Calculations on the recoil ejection of O from the surface of bare IrO2(110) (kick along the outward normal to the O atom, which has 2 O-Ir bonds to the surface and is outermost, 1.20 nm² cell at 0 K, one trajectory after a recoil of 5.914 eV) with r²SCAN molecular dynamics yield a maximum restoring force F_max on O of 4.79 eV/Å, a height gained by the oxygen atom at the force maximum of 0.45 Å, an ejection angle from the surface normal as the O clears the surface of 2 deg, a kinetic energy of O parallel to the surface at the moment of escape of 0.00 eV, a kinetic energy of the substrate when O clears the surface of 0.09 eV and a greatest atomic displacement in the substrate at the instant the recoiling O escapes of 0.15 Å. With r²SCAN+rVV10, we obtain for a neutral N atom on Si's site in H-covered Si(001)-2×1, strained by +3.0% in its plane (2.51 nm² cell) (remark: includes a rearrangement of the surface) an average length of the bonds to the host lattice formed by nitrogen in the topmost atomic plane of 2.01 Å, a mean nitrogen–host bond length in the third atomic layer under a dimer row of 1.83 Å, a mean N–host bond length in the fourth atomic layer (between the dimer rows) of 1.86 Å and an average N–host bond length, fourth atomic layer, beneath a dimer row of 1.85 Å.